First-principles data

[SevenNet-l3i5 (machine-learned potential)] Pt₄NiLa (space group Cmmm): ΔH_f = -0.7 eV atom⁻¹
[DFT-r2SCAN] InPd₂Sb (100) surface (space group Pmn2₁), film 7.9 angstroms in thickness: workfunction = 4.5 eV
[rev-vdW-DF2] TaInS₂Se₂ (001) surface (space group P2₁/c), film 12.7 angstroms in thickness (remark: doubtful: it includes the strain energy of another functional's geometry): surface energy = 0.3 J m⁻²
[rigid-ion Morse (force field)] SnTiCa₂O₆ (space group P4/mmm): C44 = 97.09 GPa, ω_max(Γ) of the simulation cell = 861.1 cm⁻¹
[DFT-r2SCAN] Al₅ScN₆ (space group C2/m), S incorporated on the N sublattice (S_N) (site 2 of 2), substitution level 1/18 (remark: doubtful): total magnetization of the cell = 0.257 μB, maximum local spin moment = 0.076 μB
[AM05] ordered W₀.₆Mo₀.₄Si₂ (010) surface (space group Fmmm), film 7.9 angstroms in thickness: workfunction = 4.4 eV
[DFT-PBE] HfSnGe₂ (space group R3m), Al incorporated on the Hf sublattice (Al_Hf), substitution level 1/7: a-axis length = 4.301 Å, cell parameter along the c axis = 21.76 Å, mean dopant-site bond length (CN = 4) = 2.545 Å, relative change in volume per atom = -1.502 %
[vdW-DF] TiHf₂S₃Se₃ (space group Cm), 2D sheet, 1-layer-thick film: conduction band minimum below the vacuum level = 5.5 eV
[DFT (LDA)] Sn₂AuLi (10-10) surface (space group P-3m1), film 3.7 angstroms in thickness (remark: doubtful): density of electronic states g(E) within roughly 0.2 eV on either side of the Fermi level = 0.443 states/eV per atom
[DFT-PBE] Cd₈Te₆SeS (space group F-43m): volume per atom = 35 Å3/atom
[optB88-vdW] ordered HfS₀.₇₅Se₁.₂₅ (space group Cm), 2D sheet, 1-layer-thick film (remark: doubtful): conduction band minimum below the vacuum level = 5.2 eV
[DFT-PBE] rock-salt TaC (space group Fm-3m), (110) surface, 14.3 Å film: surface energy = 3.2 J m⁻² [measured: TaC (phase not stated): mean surface energy 1.29 J/m² (1373 K)]